Simulation summary

Q: What does ωB97X-D3(BJ) give for the transition state of the gas-phase protolysis Ir(OH)2F4 + H2O → Ir(OH)3F3 + HF (quartet path)?
A: The d(H–F) of the forming bond is 2.20 Å and the Mayer's bond order for the nascent hydrogen-fluorine bond is 0.00.

Task: estimate the hybrid DFT (HSE06) result for the La-Ga pair (La_Al–Ga_Al) in corundum (aluminum(III) oxide) (most favourable atomic arrangement for each defect charge) (remark: its two charges lie on unlike sites or axes; not checked against measurements).
Answer: E(−2/0) - E_VBM 7.34 eV, pressure dependence of the (0/-2) level above EV, d(ET − EV)/dP 35 meV/GPa and shift per unit pressure of the (0/-2) trap depth measured from the conduction band edge, EC − ET 16 meV/GPa